## OH* on Rh(111) at an EtCp precoverage of 1.9 nm⁻², slab cell with a surface area of 1.57 nm²
rev-vdW-DF2 results
net charge of the adsorbed species by Bader analysis: -0.49 e
ΔΦ_ads: 0.02 eV
highest harmonic wavenumber of the adsorbate: 3519 1/cm